gaseous CHI3, name: triiodomethane; ωB97M-V without VV10//ωB97X-D3(BJ); dipole moment 0.57 D
amorphous In-Ga-Zn-O (In:Ga:Zn = 10:1:1), In atom (with a share of the trapped electrons; neighbours O at 2.05, 2.15 and 2.28 Å; nearest metal In at 2.88 Å; 1.3 Å from the defect) at an O vacancy (charge 0; the missing O was bonded to 3 In; nearest metals In at 1.3 Å, In at 1.9 Å, In at 2.5 Å, In at 3.6 Å and In at 3.6 Å); DFT-r2SCAN (remark: a learned potential made the glass; includes a lasting rearrangement of the glass); gain of s electrons in the atom's sphere (relative to the same atom without the defect) 0.21
amorphous InGaZnO4, O atom (bonded to 1 In and 3 Zn; 3.14 Å from the defect) at interstitial H (charge -1; as H on metal; nearest metals Zn at 1.6 Å, Zn at 1.8 Å, In at 2.7 Å, In at 2.7 Å and Zn at 3.2 Å); HSE06 on r2SCAN geometries (remark: such values missed their lab check; a learned potential made the glass; usually not the lowest form at this charge; includes a lasting rearrangement of the glass); quadrupole coupling C_Q of ¹⁷O 4.29 MHz
gas-phase reaction P(OtBu)3 → P(OtBu)2 + OtBu; a collision-limit estimate on ωB97M-V//PBE0-D3(BJ) (remark: not checked against measurements); log10 of an upper bound on the high-pressure rate constant in s⁻¹ (200 °C) -21.5; log10 of an upper bound on the high-pressure rate constant in s⁻¹ (300 °C) -14.0; log10 of an upper bound on the high-pressure rate constant in s⁻¹ (400 °C) -8.8
gas-phase reaction InH2(NEt2) → InH2(NHEt) + C2H4; ωB97M(2)//PBE0-D3(BJ) (remark: not checked against measurements); reaction enthalpy at 298 K 75.7 kJ/mol
amorphous HfO2 on amorphous Al2O3, Al atom (bonded to 6 O at 1.84 to 1.99 Å; at the interface) in a stack; r2SCAN ΔSCF on HSE06 geometries (remark: atoms' shifts narrowly missed their lab check; one small model of the interface; the frozen core made Al's shifts 12% off in test molecules); core-level Al 2p binding-energy shift (relative to the mean line inside the amorphous Al2O3) -0.42 eV
α-cristobalite SiO2(101) with 4.9 single silanols per nm², O atom (in C4H11HfO3; bonded to H and Hf; accepting an H bond from O) of the adsorbed product of the step O-Hf(OEt)3* + H2O → O-Hf(OH)(OEt)2* + EtOH (earlier: Hf(OEt)4 monomer binds at O-H and loses OEt as EtOH), coverage 0.61 per nm²; PBEsol ΔSCF on r2SCAN+rVV10 geometries (remark: not checked against measurements; the product may have lower forms); core-level O 1s binding-energy shift (relative to O bonded to 2 H in gaseous H2O) -2.25 eV
the gas-phase dissociative electron attachment e⁻ + GeH(NH2)2 → Ge(NH2)2 + H⁻; ωB97M-V//ωB97X-D3(BJ) (remark: not checked against measurements); thermochemical threshold energy at 0 K 0.35 eV
orthorhombic HfSi2 (Cmcm), Hf on Si's site paired with interstitial Si, lowest such form found; RPBE + dilute-defect thermodynamics with r2SCAN vibrations (remark: not checked against measurements); log10 of the equilibrium concentration per lattice site at 400 °C (stoichiometric crystal) -39.1; log10 of the equilibrium concentration per lattice site at 400 °C (0.2 at.% excess Hf) -34.1; log10 of the equilibrium concentration per lattice site at 400 °C (0.2 at.% excess Si) -41.7
AlN(0001) with OH (θ = 0.75) and H2O (θ = 0.25) coadsorbed on separate surface Al atoms, etch step *Al + *OH + HF(g) → *Al-F + H2O(g) (HF turning OH into H2O), 1.00 nm² cell; r2SCAN+rVV10 (remark: not checked against measurements; other bonds change too; the polar slab has an unscreened field; the surface is metastable, as it has a lower form); activation barrier (from the adsorbed state) 0.59 eV
zinc blende Ga0.75Sc0.25N with Y on 16.7% of the cation sites, stress-free, one quasi-random Ga28Sc12Y8N48 cell; DFT-PBEsol (remark: not checked against measurements); lattice constant a 4.704 Å
bare Mo(110) surface, trimethylgallium adsorbed, 1.12 nm² cell; transition-state theory on optB88-vdW//r2SCAN+rVV10 (remark: not checked against measurements; a lower, reacted state exists); Arrhenius activation energy of molecular desorption (250 °C) 1.57 eV; log10 of the rate constant of molecular desorption in s⁻¹ (150 °C) 0.5; log10 of the rate constant of molecular desorption in s⁻¹ (250 °C) 4.1; log10 of the rate constant of molecular desorption in s⁻¹ (350 °C) 6.5; log10 of the rate constant of molecular desorption in s⁻¹ (450 °C) 8.2
Cl interstitial in amorphous Ga-Zn-O (Ga:Zn = 5:1), at a site where it rests at charge -1 as a chloride ion, with Cl bonded to Ga at 2.26 Å, Fermi level at the conduction band minimum, against ½Cl2; DFT-HSE06 (remark: a learned potential made the glass; not checked against measurements; one site in one model; includes a lasting rearrangement of the glass); formation energy (charge -1) -1.60 eV
β-Si3N4 (0001) with surface densities of 6.0 nm⁻² for OH and 6.0 nm⁻² for NH, surface N atom (bonded to 3 Si; 2.8 Å below the surface's top heavy atom; one of 12 alike); r2SCAN on r2SCAN+rVV10 geometries (remark: the surface is metastable, as it has a lower form); Bader charge of N (ground state) -2.32 e; Bader charge of N (with the core hole, counting its charge) -1.72 e; range of the initial-state N 1s shifts over the like atoms (highest less lowest) 0.10 eV
O-site F dopant in amorphous InGaZnO (In/Ga/Zn = 1/3/6), at an O site originally bonded to Ga at 1.83 Å, Zn at 1.94 Å, Zn at 1.94 Å, Zn at 2.40 Å; DFT-r2SCAN (remark: a learned potential made the glass; not checked against measurements; one site in one model; in a larger cell the conduction band may take its electrons); transition level below conduction band (+1/-1) -0.87 eV
O-precovered Ru(0001) (0.25 ML, hcp sites, 2×2), C atom (bonded to 3 H and Pt; one of 2 alike) of intact adsorbed Pt(MeCp)Me3, coverage 0.99 per nm²; r2SCAN on r2SCAN+rVV10 geometries (remark: partly dissociated, with a bond stretched by over 18%); Bader charge of C (ground state) -0.06 e; Bader charge of C (with the core hole, counting its charge) -1.03 e; adsorbate's gain of Bader electrons with the core hole (which overstates the charge transfer) 0.76; range of the initial-state C 1s shifts over the like atoms (highest less lowest) 0.16 eV
N/Ti-terminated TiN(100) with adsorbed TiNI2; rev-vdW-DF2 (remark: this method missed its lab check); formation energy (against Ti(s), HI(g), NH3(g) and H2(g)) -4.63 eV
gaseous NiI2, name: nickel diiodide; B2GP-PLYP-D3(BJ)//ωB97X-D3(BJ) (remark: not checked against measurements); vertical ionization energy 8.86 eV; adiabatic electron affinity 3.88 eV
gas-phase reaction Zn(tBu)Cl → ZnHCl + Me2C=CH2; transition-state theory on r2SCAN-D4//PBE0-D3(BJ) (remark: not checked against measurements); log10 of the high-pressure rate constant in s⁻¹ (200 °C) -9.4; log10 of the high-pressure rate constant in s⁻¹ (300 °C) -5.3; log10 of the high-pressure rate constant in s⁻¹ (400 °C) -2.4
4H-SiC (P63mc), B on C's site, 4H polytype, quasi-cubic (k) C site, charge -1, no free-carrier scattering, 1e20 defects/cm³, averaged over directions; PBEsol (partly with r2SCAN force constants) + T-matrix and Boltzmann transport (remark: the same calculation in r2SCAN missed its lab check on dopants that give free carriers; the change in the bonds probably reaches beyond the atoms calculated); lattice thermal conductivity at 300 K (with only the defect's mass change) 425 W/(m K)
cubic Co (Fm-3m), free-standing 0.8 nm thick (111) film, 4 atomic layers, 300 K, current along [1-21]; DFT-PBEsol (remark: not checked against measurements; a lower magnetic state may have been missed); ballistic conductance per width 12.7 G₀/nm; ballistic conductance per cross-sectional area 1.23 ×10¹⁵ S/m²; ratio to the bulk's ballistic conductance per area 0.734; ratio to the bulk's conductivity (at the same constant relaxation time) 0.892; share of the ballistic conductance in the majority spin channel 42 %
displacement of H2O from neutral [CdCl2(H2O)4] by Cl⁻ in water to give the [CdCl3(H2O)3]⁻ anion; ωB97M-V/SMD//B3LYP-D4 with 12 explicit outer waters plus a DLPNO-CCSD(T) correction found without them (remark: the same calculation in ωB97M-V/SMD missed its lab check; the method's mean absolute error on like measurements is 2.3 log units); log10 of the binding constant at 25 °C 1.6
a-SiC:H with 42 at.% H (modeled as Si40C44H60), reaction Si-Si + NH3 → Si-NH2 + H-Si of one molecule with one Si-Si bond, at one 2.39 Å bond picked for a low product, with the attacked Si bonded to 1 H, 2 C and 1 Si, and the leaving Si to 2 C and 2 Si at angles of 95°, 115° and 130° to the bond; PBE0-D3(BJ) on r2SCAN+rVV10 geometries (remark: not checked against measurements; the glass is a bond-switching model; other bonds change too); energy of the molecule beside the bond before it reacts (relative to the free gas and the empty glass) -0.13 eV
CoAl (Pm-3m), free-standing 0.71 nm thick (100) film, 5 atomic layers, both faces Al-terminated, 300 K, current along [010]; RPBE on rescaled PBEsol geometries (remark: not checked against measurements); ballistic conductance per width 7.46 G₀/nm; ballistic conductance per cross-sectional area 0.805 ×10¹⁵ S/m²; ratio to the bulk's ballistic conductance per area 1.72; ratio to the bulk's conductivity (at the same constant relaxation time) 2.01; share of the ballistic conductance in the majority spin channel 81 %